We ran HSE06 on r2SCAN geometries on the extrinsic-type stacking fault on the (111) plane of InSb (indium(III) antimonide) (#216) (remark: not checked against measurements; the cell has little or no gap) and found that its planar fault energy is 31.6 mJ/m².
When the P(O)H⁻ + H dissociation channel of electron attachment to an isolated P(O)H2 molecule is calculated with B2GP-PLYP-D3(BJ)//ωB97X-D3(BJ) (remark: not checked against measurements), the thermodynamic threshold energy at 0 K is 1.01 eV.
When a 5-atom Cu cluster on bare monoclinic HfO2(-111) is calculated with r2SCAN+rVV10 (remark: this method missed its lab check; reactions weren't searched for, so a lower one may exist), the energy of the surface-bond-breaking configuration relative to the lowest-energy intact configuration is -0.03 eV.
When a Ge_Be center in wurtzite beryllia (q = +2, n_def = 1 × 10²⁰ cm⁻³, no scattering by free carriers) is calculated with r2SCAN + T-matrix and Boltzmann transport (remark: this method missed its lab check on dopants that give free carriers; the defect's scattering is probably a little low), the phonon thermal conductivity normal to the c-axis at 300 K is 149 W/mK and the c-axis lattice thermal conductivity κL at 300 K is 147 W/mK.
When the gas-phase dissociative ionization e⁻ + HfEt(NMe2) → HfEt + NMe2⁺ + 2 e⁻ is calculated with CCSD(T)//ωB97X-D3(BJ) (remark: not checked against measurements; the spin-orbit correction may lower a closed shell slightly too much; a ground state's spin is unsure; the ion is taken intact, though it has a lower isomer), the thermodynamic threshold energy at 0 K is 13.07 eV.
We ran r2SCAN+rVV10 on the reaction GaH(g) + H* → GaH2* (insertion in a surface bond) at a surface Ga atom on H-passivated GaN(0001) (three out of four top-layer atoms carry H, 1.05 nm² simulation cell) and found that its transition-state interatomic distance of the Ga–Ga bond made in the reaction is 2.67 Å, its transition-state interatomic distance of the Ga–H bond made in the reaction is 1.56 Å, its d(Ga–H) at the TS (bond cleaved) is 3.07 Å and its lower bound on the magnitude of the imaginary frequency at the transition state is 330 cm-1.
We ran rev-vdW-DF2 on an adsorbed layer of iodine atoms on ScSi(010) (Sc/Si-terminated, unit cell with c < a < b) (simulation cell of 1.16 nm² in the surface plane) (remark: the program warned about an electronic state) and found that its work function at a coverage of 0.9 per nm² is 3.56 eV, its adsorbate Bader charge, averaged over the adlayer, at 0.9 adsorbates/nm² is -0.71 e, its work function at a coverage of 1.7 per nm² is 4.10 eV, its adsorbate Bader charge, averaged over the adlayer, at 1.7 adsorbates/nm² is -0.69 e, its work function at a coverage of 2.6 per nm² is 4.42 eV and its adsorbate Bader charge, averaged over the adlayer, at 2.6 adsorbates/nm² is -0.65 e.
We ran optB88-vdW//r2SCAN+rVV10 on tricarbonyl(trimethylenemethane)ruthenium adsorbed on a full inhibitor layer of butylamine (bound by BuNH2 → C4H10N* + ½ H2; 5.6 per nm²), less one molecule per cell, on bare TiN(100) slab (lateral cell area: 1.78 nm²) (remark: not checked against measurements; its electronic state is in doubt) and found that its E_ads of the molecule (negative = bound) is -0.93 eV.
We ran r2SCAN with HSE06 band edges on a Ti_Hf center in ordered Hf0.5Zr0.5O2 (#2) (ordered alloy) (remark: less sure for a partly filled d or f shell; the host's gap may be too narrow; this method missed its lab check) and found that its (0/-1) CTL above the VBM is 3.99 eV, its (0/-1) CTL below the CBM is 1.39 eV, its (-1/-2) CTL above the VBM is 4.93 eV and its (-1/-2) CTL below the CBM is 0.45 eV.
When wurtzite-type AlN with zinc substituted on 12.5% and hafnium on 12.5% of the cation sites (0 GPa, Al36Zn6Hf6N48 quasirandom supercell, single configuration) is calculated with r2SCAN (remark: the same calculation in r2SCAN+rVV10 missed its lab check), the ε∞ perpendicular to c is 4.81 and the high-frequency dielectric constant parallel to the c axis is 5.08.
We ran ωB97M-V//ωB97X-D3(BJ) on gaseous GeCp(OH) (name: (cyclopentadienyl)(hydroxo)germanium) and found that its Ge 4p component of the MO hosting the attached electron after anion rearrangement is 85 %, its O 2p component of the MO hosting the attached electron after anion rearrangement is 7 %, its C 2p component of the MO hosting the attached electron after anion rearrangement is 4 % and its RMS radius of the excess-electron orbital in the rearranged anion is 2.1 Å.
We ran vdW-DF2 on SiH3(NEt2) adsorbed on bare RuAl(110) (1.00 intact molecules per nm²) (remark: the same calculation in r2SCAN+rVV10 missed its lab check; at best metastable, as a reacted form is lower in r2SCAN+rVV10) and found that its adsorption energy, defined as E(adsorbate/surface) − E(surface) − E(free adsorbate) is -0.68 eV.